Calculated properties

Q: What does HSE03 give for the (10-10) surface of wurtzite MgO (P63mc) (14.3 Å film)?
A: The theoretical direct gap E_g,dir is 4.258 eV.
As measured, bulk MgO (Fm-3m) has a band gap of 8.0 eV (probably optical gap).

Task: estimate the DFT (r2SCAN) result for monoclinic BaSeS (Cc).
Answer: theoretical direct gap E_g,dir 1.448 eV

Q: What does hybrid DFT (HSE06) give for the (11-20) surface of MgZn3S2Se2 (P3m1) (10.0 Å film)?
A: The theoretical direct gap E_g,dir is 3.206 eV.

Q: What does DFT (PBEsol) give for a (010) slab of monoclinic Ge2SiN4 (P2_1/m) (slab thickness = 7.6 Å)?
A: The theoretical direct gap E_g,dir is 0.944 eV.